Simulation summary

hafnon (HfSiO4), nearest-neighbor B_Si–Ti_Hf pair, charge 0, spin 1/2, about Cs symmetry, nucleus: Ti with 8 O at 1.98 to 2.28 Å, part of the defect, 2.03 Å from the atom with the most spin by DD-PBE0 on HSE06 geometries (remark: not checked against measurements; a lower, rearranged state exists) => quadrupole coupling eQVzz/h of ⁴⁷Ti 32.3 MHz